Computed values

According to DFT (PBE), InSn in Cmme, No. 67 (at 0.5 GPa) has a volume of 27.6 Å³ per atom. At the SCAN level, D023 zirconium trialuminide shows a density of states within about 0.2 eV of the Fermi level of 0.256 states/eV per atom. At the DFT (PBEsol) level, CoNi<sub>2</sub>Sn<sub>6</sub> in I4/mmm, No. 139 (-2.4% biaxial strain in the (001) plane, other dimensions held) (remark: doubtful) shows an energy relative to the unstrained cell of 18.06 meV/atom. At the MACE-MPA-0 (machine-learned potential) level, Sr<sub>2</sub>ZrSnO<sub>6</sub> in P4/mmm, No. 123 (on the lattice of Ba2ZrSnO6) shows a lowest optical phonon at the zone centre (negative if imaginary) of -134.6 cm⁻¹. According to PET-OMat-S+D3(BJ) (machine-learned potential), YTaO4 in P21 (+2% biaxial strain in the (001) plane) has an energy relative to the unstrained cell of 10.23 meV/atom and a mean in-plane stress, positive in tension of 6.730 GPa. According to r2SCAN meta-GGA, NiHgF<sub>3</sub> in Pm-3m, No. 221 has a calculated band gap of 0.00 eV. According to DFT (PBEsol), Ta<sub>2</sub>O<sub>5</sub> (tantalum pentoxide) in I4/mmm, No. 139 has an energy relative to the Pmm2 structure of 117.3 meV/atom. According to HSE06@PBE, Ag<sub>2</sub>GaAlO<sub>4</sub> in C2/m, No. 12 has a calculated band gap of 1.64 eV. At the PBE+D3(BJ) level, InGaSeTe in R3m (-2.4% biaxial strain in the (0001) plane) shows an energy relative to the unstrained cell of 9.258 meV/atom and a mean in-plane stress, positive in tension of -2.127 GPa. According to BLYP, LaAgO2 in P63/mmc (at 5 GPa) has a lowest optical phonon at the zone centre (negative if imaginary) of 21.28 cm⁻¹, a mean electronic relative permittivity of 4.615, a long-wavelength refractive index (mean over directions) of 2.148 and a birefringence (extraordinary less ordinary index) of -0.019. At the PET-MAD-S 1.6 (machine-learned potential) level, Li2Co3TaO8 in R-3m (+1% uniaxial strain along [0001]) shows an energy relative to the unstrained cell of 0.710 meV/atom and a uniaxial stress, positive in tension of 2.300 GPa. According to PET-OMat-S (machine-learned potential), MoRu<sub>2</sub>Al in Fm-3m, No. 225 has a bulk modulus of 237 GPa. At the SevenNet-l3i5 (machine-learned potential) level, Ba2TiSnO6 in Fm-3m shows a volume of 13.9 Å³ per atom. According to Tersoff (force field), GeSi<sub>7</sub> in P-43m, No. 215 (-0.75% biaxial strain in the (001) plane) (remark: without LO-TO splitting) has a top optical phonon of 534 cm⁻¹. At the r2SCAN meta-GGA level, Mg<sub>2</sub>ZnO<sub>3</sub> in P-3m1, No. 164 shows a lattice constant a of 2.989 Å, a lattice constant c of 7.302 Å, a density of 4.762 g/cm³, a mean distance to the nearest neighbour of 2.101 Å, a shortest distance from Zn to its first shell of neighbours of 2.137 Å and a longest distance from Zn to its first shell of neighbours of 2.137 Å. At the DFT (PBE) level, PtSSe in C2/m, No. 12 (remark: doubtful) shows a density of states within about 0.2 eV of the Fermi level of 0.144 states/eV per atom. At the HSE06@PBE level, Pb2AlTaO6 in P4/mmm shows a calculated smallest direct gap of 2.823 eV. At the SevenNet-0 (machine-learned potential) level, BaPbSn<sub>2</sub>O<sub>6</sub> in P4/mmm, No. 123 (+1% uniaxial strain along [001]) shows a volume of 14.5 Å³ per atom. At the PET-OMAD-S (machine-learned potential) level, Hf<sub>3</sub>ZrO<sub>8</sub> in P-4m2, No. 115 (+2% biaxial strain in the (110) plane) shows a volume of 11.3 Å³ per atom. At the SevenNet-0 (machine-learned potential) level, Sr<sub>2</sub>TiRuO<sub>6</sub> in I4/m, No. 87 shows a volume of 12.4 Å³ per atom. According to revPBE, Sc2SSe2 in P-6m2 has a calculated band gap of 0.24 eV. At the r2SCAN+D3(BJ) level, ScInTe<sub>3</sub> in P3m1, No. 156 shows an energy of formation of -0.72 eV per atom. At the PBE+SOC level, rock-salt rubidium bromide in Fm-3m, No. 225 (at 4 GPa) shows a hole mass (harmonic mean over directions) of 1.085 m_e. At the DFT (PBEsol) level, defect chalcopyrite mercury gallium selenide in I-4, No. 82 (+0.75% uniaxial strain along [001]) shows a lowest optical phonon at the zone centre (negative if imaginary) of 49.57 cm⁻¹. According to DFT (PBE), Y5Pt2Bi in I4/mcm (remark: doubtful: the average over energy may be far from the value at the Fermi level itself, and can even change the other way) has a density of states within about 0.4 eV of the Fermi level of 0.954 states/eV per atom. According to PBE0@PBE, Ga<sub>3</sub>AlPAs<sub>3</sub> in Cm, No. 8 (+0.8% biaxial strain in the (010) plane) has a calculated band gap of 2.30 eV. At the PET-OMat-S (machine-learned potential) level, B3 zinc oxide (-1% biaxial strain in the (111) plane) shows an energy relative to the unstrained cell of 1.737 meV/atom and a mean in-plane stress, positive in tension of -2.288 GPa. According to DFT (PBE), L12 Fe3Pt in Pm-3m has a density of 11.55 g/cm³, a mean distance to the nearest neighbour of 2.642 Å, a lattice constant a of 3.736 Å and a mean distance from the Pt site to its 12 nearest neighbours of 2.642 Å. In experiments on it, a = 3.73 Å (L1_2, ordered, below 850 C). According to r2SCAN meta-GGA, Mg<sub>2</sub>ScTa in Pmm2, No. 25 (+2% biaxial strain in the (001) plane) has a density of states within about 0.2 eV of the Fermi level of 0.866 states/eV per atom. According to LAK, SrZrO3 in Imma (remark: doubtful: it includes the strain energy of another functional's geometry) has an energy relative to the Cmcm structure of -1.92 meV/atom. At the GLLB-SC level, CdHgBe<sub>3</sub>Se<sub>5</sub> in Imm2, No. 44 (+2.4% uniaxial strain along [100]) shows a hole mass (harmonic mean over directions) of 0.349 m_e. At the SCAN level, ScInGaN3 in P3m1 (remark: doubtful) shows a hole mass (harmonic mean over directions) of 0.675 m_e.